Calculated properties

- cubic aluminum monophosphide: Boltzmann equation in r²SCAN+rVV10 wave-like tunneling fraction of the lattice thermal conductivity at 300 K from the Boltzmann transport equation with r2SCAN 0.45 %, max-to-min anisotropy ratio of the phonon thermal conductivity at 300 K from r²SCAN BTE calculations 1.00, minimum principal component of κ_ph(300 K) from the BTE at the r²SCAN level 105.68 W/m-K, average relative linewidth ⟨Γ/ω⟩ at 300 K from the r2SCAN phonon Boltzmann equation 0.30 %, Tr(κ_L)/3 at 300 K from DFT (r2SCAN) and the Boltzmann transport equation 105.68 W/m-K; vs observed: thermal conductivity 90 W/(m K) (zincblende, 298 K)
- β-NaFeO2-type magnesium tin nitride: Boltzmann equation in r²SCAN wave-like tunneling fraction of the lattice thermal conductivity at 300 K from the Boltzmann transport equation with r2SCAN 0.00 %, max-to-min anisotropy ratio of the phonon thermal conductivity at 300 K from r²SCAN BTE calculations 1.15, lattice thermal conductivity along the least conductive direction at 300 K (r2SCAN) 42.9 W/m-K, average relative linewidth ⟨Γ/ω⟩ at 300 K from the r2SCAN phonon Boltzmann equation 0.40 %, Tr(κ_L)/3 at 300 K from DFT (r2SCAN) and the Boltzmann transport equation 45.52 W/m-K
- Ba2YGaTe5 (barium yttrium gallium telluride) (Cmc21, #36): Boltzmann equation in r²SCAN+rVV10 wave-like tunneling fraction of the lattice thermal conductivity at 300 K from the Boltzmann transport equation with r2SCAN 7.73 %, max-to-min anisotropy ratio of the phonon thermal conductivity at 300 K from r²SCAN BTE calculations 4.06, minimum principal component of κ_ph(300 K) from the BTE at the r²SCAN level 0.64 W/m-K, average relative linewidth ⟨Γ/ω⟩ at 300 K from the r2SCAN phonon Boltzmann equation 1.56 %, Tr(κ_L)/3 at 300 K from DFT (r2SCAN) and the Boltzmann transport equation 1.38 W/m-K, direction-averaged lattice thermal conductivity κ_L for 50 nm grains at 300 K from dispersion-corrected r2SCAN 0.900 W/m-K
- lutetium orthoarsenate (I41/amd, #141): Boltzmann equation in r²SCAN wave-like tunneling fraction of the lattice thermal conductivity at 300 K from the Boltzmann transport equation with r2SCAN 2.95 %, max-to-min anisotropy ratio of the phonon thermal conductivity at 300 K from r²SCAN BTE calculations 1.27, minimum principal component of κ_ph(300 K) from the BTE at the r²SCAN level 9.76 W/m-K, average relative linewidth ⟨Γ/ω⟩ at 300 K from the r2SCAN phonon Boltzmann equation 1.39 %, Tr(κ_L)/3 at 300 K from DFT (r2SCAN) and the Boltzmann transport equation 10.65 W/m-K
- CZSiS (Pmn21, #31): Boltzmann equation in r²SCAN wave-like tunneling fraction of the lattice thermal conductivity at 300 K from the Boltzmann transport equation with r2SCAN 2.00 %, max-to-min anisotropy ratio of the phonon thermal conductivity at 300 K from r²SCAN BTE calculations 1.28, minimum principal component of κ_ph(300 K) from the BTE at the r²SCAN level 6.54 W/m-K, average relative linewidth ⟨Γ/ω⟩ at 300 K from the r2SCAN phonon Boltzmann equation 2.30 %, Tr(κ_L)/3 at 300 K from DFT (r2SCAN) and the Boltzmann transport equation 7.55 W/m-K
- LaSnBO5 (P31): Boltzmann equation in r²SCAN wave-like tunneling fraction of the lattice thermal conductivity at 300 K from the Boltzmann transport equation with r2SCAN 29.55 %, max-to-min anisotropy ratio of the phonon thermal conductivity at 300 K from r²SCAN BTE calculations 1.82, lattice thermal conductivity along the least conductive direction at 300 K (r2SCAN) 1.35 W/m-K, average relative linewidth ⟨Γ/ω⟩ at 300 K from the r2SCAN phonon Boltzmann equation 3.01 %, Tr(κ_L)/3 at 300 K from DFT (r2SCAN) and the Boltzmann transport equation 1.72 W/m-K
- CuGeAsTe (R3m): Boltzmann equation in r²SCAN wave-like tunneling fraction of the lattice thermal conductivity at 300 K from the Boltzmann transport equation with r2SCAN 0.39 %, average relative linewidth ⟨Γ/ω⟩ at 300 K from the r2SCAN phonon Boltzmann equation 0.84 %
- Y9Ga5S21 (yttrium gallium sulfide) (R3, #146): Boltzmann equation in r²SCAN wave-like tunneling fraction of the lattice thermal conductivity at 300 K from the Boltzmann transport equation with r2SCAN 66.44 %, max-to-min anisotropy ratio of the phonon thermal conductivity at 300 K from r²SCAN BTE calculations 1.00, minimum principal component of κ_ph(300 K) from the BTE at the r²SCAN level 0.59 W/m-K, average relative linewidth ⟨Γ/ω⟩ at 300 K from the r2SCAN phonon Boltzmann equation 4.67 %, average lattice thermal conductivity at 300 K (r2SCAN) 0.59 W/m-K
- In2Ga4O9 (P-3c1): Boltzmann equation in r²SCAN wave-like tunneling fraction of the lattice thermal conductivity at 300 K from the Boltzmann transport equation with r2SCAN 9.97 %, average relative linewidth ⟨Γ/ω⟩ at 300 K from the r2SCAN phonon Boltzmann equation 2.33 %
- tricalcium tungstate (R-3, #148): Boltzmann equation in r²SCAN wave-like tunneling fraction of the lattice thermal conductivity at 300 K from the Boltzmann transport equation with r2SCAN 6.89 %, max-to-min anisotropy ratio of the phonon thermal conductivity at 300 K from r²SCAN BTE calculations 1.09, minimum principal component of κ_ph(300 K) from the BTE at the r²SCAN level 6.19 W/m-K, mode-averaged phonon linewidth normalized by frequency at 300 K with the r2SCAN meta-GGA 1.8 %, average lattice thermal conductivity at 300 K (r2SCAN) 6.55 W/m-K
- K3BiAs6Se12 (P-3, #147): Boltzmann equation in r²SCAN+rVV10 wave-like tunneling fraction of the lattice thermal conductivity at 300 K from the Boltzmann transport equation with r2SCAN 30.35 %, max-to-min anisotropy ratio of the phonon thermal conductivity at 300 K from r²SCAN BTE calculations 1.87, minimum principal component of κ_ph(300 K) from the BTE at the r²SCAN level 0.32 W/m-K, average relative linewidth ⟨Γ/ω⟩ at 300 K from the r2SCAN phonon Boltzmann equation 3.75 %, average lattice thermal conductivity at 300 K (r2SCAN+rVV10) 0.511 W/m-K
- ScInO3 (scandium indium oxide) (P63cm, #185): Boltzmann equation in r²SCAN wave-like tunneling fraction of the lattice thermal conductivity at 300 K from the Boltzmann transport equation with r2SCAN 24.62 %, max-to-min anisotropy ratio of the phonon thermal conductivity at 300 K from r²SCAN BTE calculations 1.57, minimum principal component of κ_ph(300 K) from the BTE at the r²SCAN level 2.30 W/m-K, average relative linewidth ⟨Γ/ω⟩ at 300 K from the r2SCAN phonon Boltzmann equation 5.07 %, average lattice thermal conductivity at 300 K (r2SCAN) 2.7 W/m-K
- In5As3Se3 (Pmm2, #25): Boltzmann equation in r²SCAN+rVV10 wave-like tunneling fraction of the lattice thermal conductivity at 300 K from the Boltzmann transport equation with r2SCAN 2.87 %, average relative linewidth ⟨Γ/ω⟩ at 300 K from the r2SCAN phonon Boltzmann equation 1.41 %, average lattice thermal conductivity at 300 K (r2SCAN+rVV10) 3.25 W/m-K
- Mg4Te3Se (P-4m2, #115): Boltzmann equation in r²SCAN+rVV10 wave-like tunneling fraction of the lattice thermal conductivity at 300 K from the Boltzmann transport equation with r2SCAN 0.72 %, max-to-min anisotropy ratio of the phonon thermal conductivity at 300 K from r²SCAN BTE calculations 1.24, minimum principal component of κ_ph(300 K) from the BTE at the r²SCAN level 8.70 W/m-K, average relative linewidth ⟨Γ/ω⟩ at 300 K from the r2SCAN phonon Boltzmann equation 0.78 %, Tr(κ_L)/3 at 300 K from DFT (r2SCAN) and the Boltzmann transport equation 10.09 W/m-K
- wurtzite-derived Mg2PN3: Boltzmann equation in r²SCAN wave-like tunneling fraction of the lattice thermal conductivity at 300 K from the Boltzmann transport equation with r2SCAN 1.44 %, max-to-min anisotropy ratio of the phonon thermal conductivity at 300 K from r²SCAN BTE calculations 1.42, minimum principal component of κ_ph(300 K) from the BTE at the r²SCAN level 22.69 W/m-K, average relative linewidth ⟨Γ/ω⟩ at 300 K from the r2SCAN phonon Boltzmann equation 0.90 %, Tr(κ_L)/3 at 300 K from DFT (r2SCAN) and the Boltzmann transport equation 28.02 W/m-K, r²SCAN κ_l,avg at T = 300 K and grain size d = 20 nm 8.17 W/m-K
- GaGeO3 (P-31m, #162): Boltzmann equation in r²SCAN wave-like tunneling fraction of the lattice thermal conductivity at 300 K from the Boltzmann transport equation with r2SCAN 1.00 %, max-to-min anisotropy ratio of the phonon thermal conductivity at 300 K from r²SCAN BTE calculations 2.01, minimum principal component of κ_ph(300 K) from the BTE at the r²SCAN level 21.65 W/m-K, mode-averaged phonon linewidth normalized by frequency at 300 K with the r2SCAN meta-GGA 0.9 %, average lattice thermal conductivity at 300 K (r2SCAN) 36.2 W/m-K
- indium antimonate (P21/c, #14): Boltzmann equation in r²SCAN wave-like tunneling fraction of the lattice thermal conductivity at 300 K from the Boltzmann transport equation with r2SCAN 1.11 %, max-to-min anisotropy ratio of the phonon thermal conductivity at 300 K from r²SCAN BTE calculations 1.37, minimum principal component of κ_ph(300 K) from the BTE at the r²SCAN level 18.99 W/m-K, average relative linewidth ⟨Γ/ω⟩ at 300 K from the r2SCAN phonon Boltzmann equation 0.93 %, average lattice thermal conductivity at 300 K (r2SCAN) 21.4 W/m-K
- La3ZnCrS7 (P63): Boltzmann equation in r²SCAN wave-like tunneling fraction of the lattice thermal conductivity at 300 K from the Boltzmann transport equation with r2SCAN 9.94 %, mode-averaged phonon linewidth normalized by frequency at 300 K with the r2SCAN meta-GGA 1.8 %
- LiAlSi (lithium aluminum silicide) (F-43m, #216): Boltzmann equation in r²SCAN wave-like tunneling fraction of the lattice thermal conductivity at 300 K from the Boltzmann transport equation with r2SCAN 0.62 %, max-to-min anisotropy ratio of the phonon thermal conductivity at 300 K from r²SCAN BTE calculations 1.00, minimum principal component of κ_ph(300 K) from the BTE at the r²SCAN level 21.00 W/m-K, average relative linewidth ⟨Γ/ω⟩ at 300 K from the r2SCAN phonon Boltzmann equation 0.71 %, Tr(κ_L)/3 at 300 K from DFT (r2SCAN) and the Boltzmann transport equation 21.00 W/m-K
- delafossite YCuO2 (R-3m, #166): Boltzmann equation in r²SCAN wave-like tunneling fraction of the lattice thermal conductivity at 300 K from the Boltzmann transport equation with r2SCAN 0.47 %, max-to-min anisotropy ratio of the phonon thermal conductivity at 300 K from r²SCAN BTE calculations 1.39, minimum principal component of κ_ph(300 K) from the BTE at the r²SCAN level 18.17 W/m-K, average relative linewidth ⟨Γ/ω⟩ at 300 K from the r2SCAN phonon Boltzmann equation 1.76 %, average lattice thermal conductivity at 300 K (r2SCAN) 20.5 W/m-K
- Sr3Ga3TaSi2O14 (P321): Boltzmann equation in r²SCAN wave-like tunneling fraction of the lattice thermal conductivity at 300 K from the Boltzmann transport equation with r2SCAN 26.17 %, max-to-min anisotropy ratio of the phonon thermal conductivity at 300 K from r²SCAN BTE calculations 1.66, minimum principal component of κ_ph(300 K) from the BTE at the r²SCAN level 1.44 W/m-K, average relative linewidth ⟨Γ/ω⟩ at 300 K from the r2SCAN phonon Boltzmann equation 2.88 %, average lattice thermal conductivity at 300 K (r2SCAN) 1.76 W/m-K
- ZnInAsTe (R3m, #160): Boltzmann equation in r²SCAN wave-like tunneling fraction of the lattice thermal conductivity at 300 K from the Boltzmann transport equation with r2SCAN 0.57 %, max-to-min anisotropy ratio of the phonon thermal conductivity at 300 K from r²SCAN BTE calculations 1.24, minimum principal component of κ_ph(300 K) from the BTE at the r²SCAN level 10.14 W/m-K, mode-averaged phonon linewidth normalized by frequency at 300 K with the r2SCAN meta-GGA 1.5 %, Tr(κ_L)/3 at 300 K from DFT (r2SCAN) and the Boltzmann transport equation 11.77 W/m-K
- lime (CaO): Boltzmann equation in r²SCAN wave-like tunneling fraction of the lattice thermal conductivity at 300 K from the Boltzmann transport equation with r2SCAN 0.53 %, max-to-min anisotropy ratio of the phonon thermal conductivity at 300 K from r²SCAN BTE calculations 1.00, lattice thermal conductivity along the least conductive direction at 300 K (r2SCAN) 28.2 W/m-K, average relative linewidth ⟨Γ/ω⟩ at 300 K from the r2SCAN phonon Boltzmann equation 1.51 %, Tr(κ_L)/3 at 300 K from DFT (r2SCAN) and the Boltzmann transport equation 28.25 W/m-K; vs observed: thermal conductivity 14 W/(m K) (ceramic, pore-free)
- AgCdGaTe3 (silver cadmium gallium telluride) (Cm, #8): Boltzmann equation in r²SCAN+rVV10 wave-like tunneling fraction of the lattice thermal conductivity at 300 K from the Boltzmann transport equation with r2SCAN 4.38 %, max-to-min anisotropy ratio of the phonon thermal conductivity at 300 K from r²SCAN BTE calculations 1.32, minimum principal component of κ_ph(300 K) from the BTE at the r²SCAN level 1.42 W/m-K, average relative linewidth ⟨Γ/ω⟩ at 300 K from the r2SCAN phonon Boltzmann equation 3.45 %, average lattice thermal conductivity at 300 K (r2SCAN+rVV10) 1.6 W/m-K
- LiCuIn2Te4 (lithium copper indium telluride) (I-4, #82): Boltzmann equation in r²SCAN wave-like tunneling fraction of the lattice thermal conductivity at 300 K from the Boltzmann transport equation with r2SCAN 0.83 %, maximum-to-minimum directional phonon thermal conductivity ratio at 300 K from the r²SCAN functional 1.04, lattice thermal conductivity along the least conductive direction at 300 K (r2SCAN) 5.82 W/m-K, mode-averaged phonon linewidth normalized by frequency at 300 K with the r2SCAN meta-GGA 1.9 %, Tr(κ_L)/3 at 300 K from DFT (r2SCAN) and the Boltzmann transport equation 5.89 W/m-K
- Al2WO6 (aluminum tungsten oxide) (P-31m, #162): Boltzmann equation in r²SCAN wave-like tunneling fraction of the lattice thermal conductivity at 300 K from the Boltzmann transport equation with r2SCAN 1.57 %, max-to-min anisotropy ratio of the phonon thermal conductivity at 300 K from r²SCAN BTE calculations 1.21, lattice thermal conductivity along the least conductive direction at 300 K (r2SCAN) 21.4 W/m-K, average relative linewidth ⟨Γ/ω⟩ at 300 K from the r2SCAN phonon Boltzmann equation 0.84 %, Tr(κ_L)/3 at 300 K from DFT (r2SCAN) and the Boltzmann transport equation 22.84 W/m-K
- Cu2O (Pn-3m): Boltzmann equation in r²SCAN+rVV10 wave-like tunneling fraction of the lattice thermal conductivity at 300 K from the Boltzmann transport equation with r2SCAN 6.95 %, max-to-min anisotropy ratio of the phonon thermal conductivity at 300 K from r²SCAN BTE calculations 1.00, minimum principal component of κ_ph(300 K) from the BTE at the r²SCAN level 3.48 W/m-K, average relative linewidth ⟨Γ/ω⟩ at 300 K from the r2SCAN phonon Boltzmann equation 4.10 %, average lattice thermal conductivity at 300 K (r2SCAN+rVV10) 3.48 W/m-K; vs observed: thermal conductivity 0.0558 W/(cm K) (299.6 K, 99.96% pure, large single crystal)
- In3AlSb4 (indium aluminum antimonide) (I-42m, #121): Boltzmann equation in r²SCAN+rVV10 wave-like tunneling fraction of the lattice thermal conductivity at 300 K from the Boltzmann transport equation with r2SCAN 0.62 %, max-to-min anisotropy ratio of the phonon thermal conductivity at 300 K from r²SCAN BTE calculations 1.13, minimum principal component of κ_ph(300 K) from the BTE at the r²SCAN level 10.70 W/m-K, average relative linewidth ⟨Γ/ω⟩ at 300 K from the r2SCAN phonon Boltzmann equation 0.79 %, Tr(κ_L)/3 at 300 K from DFT (r2SCAN) and the Boltzmann transport equation 11.63 W/m-K
- Ga2Si4O11 (P1, #1): Boltzmann equation in r²SCAN+rVV10 wave-like tunneling fraction of the lattice thermal conductivity at 300 K from the Boltzmann transport equation with r2SCAN 8.00 %, max-to-min anisotropy ratio of the phonon thermal conductivity at 300 K from r²SCAN BTE calculations 7.22, minimum principal component of κ_ph(300 K) from the BTE at the r²SCAN level 1.39 W/m-K, average relative linewidth ⟨Γ/ω⟩ at 300 K from the r2SCAN phonon Boltzmann equation 2.40 %, average lattice thermal conductivity at 300 K (r2SCAN+rVV10) 6.51 W/m-K
- Mg3ZnS4 (magnesium zinc sulfide) (P-43m, #215): Boltzmann equation in r²SCAN wave-like tunneling fraction of the lattice thermal conductivity at 300 K from the Boltzmann transport equation with r2SCAN 1.53 %, max-to-min anisotropy ratio of the phonon thermal conductivity at 300 K from r²SCAN BTE calculations 1.00, minimum principal component of κ_ph(300 K) from the BTE at the r²SCAN level 17.73 W/m-K, average relative linewidth ⟨Γ/ω⟩ at 300 K from the r2SCAN phonon Boltzmann equation 0.77 %, average lattice thermal conductivity at 300 K (r2SCAN) 17.73 W/m-K
- Y2SiTe (R-3m, #166): Boltzmann equation in r²SCAN wave-like tunneling fraction of the lattice thermal conductivity at 300 K from the Boltzmann transport equation with r2SCAN 0.46 %, average relative linewidth ⟨Γ/ω⟩ at 300 K from the r2SCAN phonon Boltzmann equation 0.51 %
- wurtz-stannite Cu2CdSiS4: Boltzmann equation in r²SCAN wave-like tunneling fraction of the lattice thermal conductivity at 300 K from the Boltzmann transport equation with r2SCAN 3.34 %, max-to-min anisotropy ratio of the phonon thermal conductivity at 300 K from r²SCAN BTE calculations 1.29, minimum principal component of κ_ph(300 K) from the BTE at the r²SCAN level 3.36 W/m-K, mode-averaged phonon linewidth normalized by frequency at 300 K with the r2SCAN meta-GGA 3.0 %, average lattice thermal conductivity at 300 K (r2SCAN) 4.01 W/m-K